Calculated properties

A 2D form of WSSe was studied in PBE (remark: doubtful), where its ionization potential (IP) equals 5.0 eV. Within rVV10, MgZr3Si4 (space group Imm2) is found to have a density of states within about 0.4 eV of the Fermi energy of 0.374 states/eV per atom.